{"compound": "amorphous InGaZnO4 generated with a cooling rate of 3 K/ps", "system": "O atom (bonded to 2 In and 1 Ga; 3.22 Å from the defect) at interstitial H (charge -1; as H on metal; nearest metals Ga at 1.6 Å, Zn at 2.0 Å, Ga at 2.7 Å, Ga at 2.8 Å and Zn at 3.0 Å)", "method": "r2SCAN", "remark": "such values missed their lab check; a learned potential made the glass; usually not the lowest form at this charge", "C_Q(¹⁷O) [MHz]": 4.85, "η_Q": 0.38}